DFT results

We ran optB88-vdW//rev-vdW-DF2 on the reaction NH3* → NH2* + H* on Rh(111) precovered with 11.9 O per nm² (1.01 nm² cell) (remark: not checked against measurements) and found that its reaction energy with each species adsorbed separately is 1.59 eV. When an O atom (neighbours Ga at 1.98 Å (which has 5 O), In at 2.03 Å (4 O), In at 2.16 Å (5 O); 2.78 Å from the defect) at an O vacancy (charge +2; the missing O was bonded to 1 In and 2 Ga; nearest metals In at 2.4 Å, Ga at 2.9 Å, In at 3.3 Å, Ga at 3.4 Å and Ga at 3.5 Å) in amorphous InGaO_x (In/Ga = 1/1) is calculated with LAK with a full core hole on r2SCAN geometries (remark: such values missed their lab check; a learned potential made the glass; includes a lasting rearrangement of the glass), the change in oxygen K-edge X-ray absorption onset energy from that of the same atom without the defect is -1.22 eV and the shift of the intensity-weighted mean energy of the O K-edge absorption vs. the same atom with the defect absent is -0.19 eV. We ran HSE06 on r2SCAN+rVV10 geometries on tetragonal (P42/nmc) HfO2 with Y on 12.5% of the cation sites and compensating vacancies on 3.12% of the O sites (clamped to the polar phase's (001) plane at 0% biaxial strain, in its own lowest orientation, one quasi-random Hf28Y4O62 cell) (remark: not checked against measurements; the tetragonal cell is distorted, and is tetragonal only on average) and found that its HOMO offset relative to the polar Pca2_1 film, with levels aligned at the anions is -0.01 eV and its conduction band minimum relative to that of the polar Pca21 film (aligned at the anions) is 0.51 eV. We ran GGA-PBEsol on the Se vacancy in zinc(II) selenide (charge state +2) (remark: a lower structure may have been missed; this charge state may not be the stable one) and found that its distance of the 4 nearest-neighbour Zn atoms from the vacant lattice site is 3.04 Å. When the band of the Si-O stretch of OH bonded to Si (mixed with the bend of OH bonded to Si; motion of the slab's own bonds; the lower in wavenumber of 2 such; 2 modes per cell) at the reacting site after the step La-O-H* + HfCl4 → La-O-HfCl3* + HCl (earlier: LaCp3 binds at O-H and loses Cp as CpH, then H2O replaces the grafted group's Cp with OH, releasing CpH (twice)) on Q³ α-cristobalite SiO2(101) surface (4.9 SiOH nm⁻²) (1.6 nm² surface cell) is calculated with r2SCAN+rVV10 (remark: not checked against measurements; the product may have lower forms), the I_IR per cell (E ⊥ surface) is 210 km/mol. When an added Si atom (bonded to 4 O at 1.70 to 1.94 Å; 2.8 Å into the monoclinic HfO2(010) from the electrode's outer plane) at Si on Hf's site (2.8 Å into the monoclinic HfO2(010) from the electrode's outer plane) in a stack of W(110)/monoclinic HfO2(010)/W(110) stack is calculated with r2SCAN meta-GGA (remark: one small model of the interface; includes a wider rearrangement of the stack; atoms move off their sites), the Bader partial charge q of silicon (ground state) is 2.24 e and the number of electrons gained by the core-ionized atom in bands within ~1 eV of E_F is 0.02. When an In atom (neighbours O at 2.08, 2.16, 2.17, 2.23 and 2.27 Å; nearest metal Ga at 2.93 Å; 3.03 Å from the defect) at an O vacancy (charge +2; the missing O was bonded to 1 In, 1 Ga and 1 Zn; nearest metals Ga at 1.9 Å, Zn at 2.1 Å, In at 3.0 Å, In at 3.1 Å and In at 3.4 Å) in amorphous In-Ga-Zn-O (In:Ga:Zn = 1:2:1) is calculated with HSE06 ΔSCF on r2SCAN geometries (remark: not checked against measurements; a learned potential made the glass; the structure isn't a minimum in HSE06; includes a lasting rearrangement of the glass; without the cell's charged background, about 0.2 eV higher per unit of positive charge), the In 3d core-level shift (CLS) from the mean In binding energy in the pristine film is 1.14 eV. When (Mg, W) co-doped BaZrO3 perovskite (1 Mg and 1 W on Zr sites per 8 f.u.) (most stable configuration found, fully relaxed, C2/m symmetry, pseudocubic a ≤ b ≤ c) is calculated with GGA-PBEsol (remark: the same calculation in r2SCAN+rVV10 missed its lab check), the polar soft-mode frequency ω_SM along a is 56 cm-1, the ω_soft (E ∥ b) is 56 cm-1, the frequency of the soft mode polarized along c is 74 cm-1, the soft-mode fraction of the ionic dielectric tensor component ε_ion,aa is 0.42, the fraction of the b-axis ionic permittivity due to the soft mode is 0.42 and the soft-mode fraction of the ionic dielectric tensor component ε_ion,cc is 0.12.